Crystal; Space group; Method; Computed energy gap [eV]
CsAuICl; Cm; DD-RSH-CAM; 6.57